compound	symmetry	case	theory	result
Al3CuTi2W2	P4mm	-	DFT (PBEsol)	density of states within about 0.2 eV of the Fermi level 0.900 states/eV per atom; shear modulus (Hill average) 52.10 GPa; Young's modulus (Hill average) 141.0 GPa; elastic constant C11 194.8 GPa; elastic constant C12 161.1 GPa; elastic constant C13 122.3 GPa
IrTi	Pmma	-	DFT (r2SCAN)	density of states within about 0.2 eV of the Fermi level 0.680 states/eV per atom; mean Fermi velocity 4.240 10⁵ m/s
SnZr2	I4/mcm	-	DFT (LDA)	density of states within about 0.2 eV of the Fermi level 0.556 states/eV per atom; shear modulus (Hill average) 71.86 GPa; Young's modulus (Hill average) 179.1 GPa; elastic constant C11 185.6 GPa; elastic constant C12 73.34 GPa; elastic constant C13 80.79 GPa
L12 trinickel silicide	-	-1% uniaxial strain along [110]	r2SCAN-L	density of states within about 0.2 eV of the Fermi level 0.576 states/eV per atom; mean Fermi velocity 1.499 10⁵ m/s; energy relative to the unstrained cell 1.076 meV/atom; uniaxial stress, positive in tension -3.114 GPa